Simulation summary

## CaPbTl<sub>2</sub>Se<sub>2</sub>Br<sub>2</sub> (space group R3m), superlattice period 1 + 1
rev-vdW-DF2 results
mean atomic volume: 32.0 A^3/atom